Computed values

We ran PET-OMAD-S (machine-learned potential) on YAu4Cu2 (I4/mmm) and found that its second-order elastic constant C44 is 15.05 GPa, its Poisson's ratio (Voigt–Reuss–Hill average) is 0.415, its isotropic aggregate V_P is 3.433 km s⁻¹, its v_t (polycrystal) is 1.305 km s⁻¹ and its Debye temperature Θ_D from the average sound velocity is 171.2 K.

When Hf2InP (P6_3/mmc) (biaxial ε_∥ = +1.5%, (0001) plane) is calculated with DFT (PBEsol), the D(E) averaged from about 0.2 eV below to about 0.2 eV above E_F is 0.306 states/eV per atom, the strain energy per atom is 4.212 meV atom⁻¹ and the average in-plane stress (tensile positive) is 2.321 GPa.

We ran HSEsol on UCoGa5 (P4/mmm) and found that its calculated band gap E_g is 0.00 eV. In the lab, it shows a band gap of 0 eV (a metal, no gap).

When bct tin (I4/mmm) is calculated with DFT (PBEsol), the bulk modulus B_0 is 56 GPa. Experimentally, it has a bulk modulus of 56.65 GPa (body-centered tetragonal, high-pressure phase, extrapolated to zero pressure, diamond anvil XRD).